With r²SCAN on HSE06 geometries, we obtain for N on O's site next to Ti on Zr's site in monoclinic ZrO2 [P21/c] (charge 0, spin 1/2, on the O site with 3 Zr at a mean 2.09 Å, about C1 symmetry, nucleus: O with 3 Zr at 2.05 to 2.16 Å, 2.83 Å from the atom with the most spin) (remark: this charge is never the stable one) a nuclear quadrupole coupling constant of ¹⁷O of -0.46 MHz and a spin density integrated over the atom's Voronoi cell of 0.026 electrons.
Calculations on the point defect Co<sub>Ti</sub> in rutile TiO<sub>2</sub> (charge 0, spin 1/2, about C1 symmetry, nucleus: O with 3 Ti at 1.92 to 2.01 Å, 4.05 Å from the atom with the most spin) with r²SCAN on HSE06 geometries (remark: a lower, rearranged state exists; the sign means little, as η is near 1) yield a nuclear quadrupole coupling constant of ¹⁷O of 1.34 MHz.
With r²SCAN on HSE06 geometries, we obtain for the point defect Bi<sub>Si</sub> in α-quartz SiO<sub>2</sub> (charge 0, spin 1/2, about C1 symmetry, nucleus: O with 1 Si at 1.60 Å and 1 Bi at 2.02 Å, 3.15 Å from the atom with the most spin) a nuclear quadrupole coupling constant of ¹⁷O of -5.85 MHz and a spin density integrated over the atom's Voronoi cell of 0.064 electrons.
With r²SCAN on HSE06 geometries, we obtain for the point defect Cu<sub>Y</sub> in bixbyite Y<sub>2</sub>O<sub>3</sub> (charge +2, spin 1, on the Y site with 6 O at a mean 2.28 Å, about C1 symmetry, nucleus: O with 4 Y at 2.24 to 2.33 Å, 2.8 Å from the atom with the most spin) (remark: a lower, rearranged state exists) a nuclear quadrupole coupling constant of ¹⁷O of -1.32 MHz and a spin density integrated over the atom's Voronoi cell of 0.062 electrons.
Calculations on the La<sub>Hf</sub>–La<sub>Zr</sub> center in ordered Hf<sub>0.5</sub>Zr<sub>0.5</sub>O<sub>2</sub> [Pc, no. 7] (polar orthorhombic phase, Hf and Zr in alternate (001) planes, charge -1, spin 1/2, about C1 symmetry, nucleus: O with 1 Hf at 1.99 Å, 1 Zr at 2.15 Å, 1 O at 2.26 Å and 1 La at 2.57 Å, 2.26 Å from the atom with the most spin) with r²SCAN on HSE06 geometries (remark: this charge is never the stable one; the defect's images may have set the spin's place) yield a nuclear quadrupole coupling constant of ¹⁷O of -6.38 MHz and a spin density integrated over the atom's Voronoi cell of 0.392 electrons.
Calculations on the Y<sub>Hf</sub>–Y<sub>Hf</sub> center in tetragonal HfSiO<sub>4</sub> [I4<sub>1</sub>/amd, no. 141] (charge 0, spin 1, about C2h symmetry, nucleus: O with 1 Si at 1.62 Å, 1 Hf at 2.10 Å and 1 Y at 2.33 Å, 2.88 Å from the atom with the most spin, mean of 4 alike) with r²SCAN on HSE06 geometries yield a nuclear quadrupole coupling constant of ¹⁷O of -3.07 MHz and a spin density integrated over the atom's Voronoi cell of 0.035 electrons.
Calculations on Ti on Hf's site next to Zr on Hf's site in HfO2 [Pca21] (charge -2, spin 1, about C1 symmetry, nucleus: O with 1 Zr at 2.03 Å, 1 Hf at 2.04 Å and 1 Ti at 2.15 Å, 2.15 Å from the atom with the most spin) with DD-PBE0 on HSE06 geometries (remark: the electron may be partly the host's own; the sign means little, as η is near 1) yield a nuclear quadrupole coupling constant of ¹⁷O of 1.10 MHz.
Calculations on N on O's site next to Y on La's site in hexagonal La2O3 [P-3m1] (charge 0, spin 1/2, on the O site with 6 La at a mean 2.73 Å, about Cs symmetry, nucleus: O with 4 La at 2.36 to 2.45 Å, 5.01 Å from the atom with the most spin, mean of 2 alike) with r²SCAN on HSE06 geometries yield a nuclear quadrupole coupling constant of ¹⁷O of -0.48 MHz and a spin density integrated over the atom's Voronoi cell of 0.008 electrons.